DFT results

With LAK on r2SCAN geometries, we obtain for an In atom (bonded to 6 O; 3.81 Å from the defect) at an O vacancy holding one H (charge -1; as H on metal; the missing O was bonded to 3 In and 1 Ga; nearest metals In at 2.1 Å, In at 2.3 Å, Ga at 2.4 Å, In at 2.6 Å and Ga at 3.7 Å) in amorphous form of InGaZnO4 (remark: such values missed their lab check, which had only other elements; a learned potential made the glass; metals trap two of the electrons, and in HSE06 such forms are almost never as stable as charge +1) a ¹¹⁵In NMR quadrupolar coupling parameter C_Q of 152 MHz.